{"formula": "Zn at the (10-13)[1-210] symmetric tilt grain boundary of hcp Ru", "case": "solute replacing Ru at 3.6 Å from the GB plane, coverage of 1 atom per 0.67 nm²", "xc": "r2SCAN meta-GGA", "remark": "this method missed its lab check", "energy of the segregated solute minus that of the solute on a substitutional site in bulk Ru [eV]": -0.09}